Simulation summary

DFT-r2SCAN predicts that Zn3CoN in P4/mmm (-1% uniaxial strain along [001]) has a V/N of 12.4 Å³ per atom.
SG4 gives NaRhS2 in P-3m1 a min. optical phonon freq. at Γ (imag. as negative) of 124.2 cm^-1.
DFT-r2SCAN predicts that CoGe2 in Pnnm has a V/N of 15.0 Å³ per atom.
SCAN gives Sn2Si2CGe3 in Amm2 (remark: doubtful: it includes the strain energy of another functional's geometry) an E_form of 0.40 eV per atom.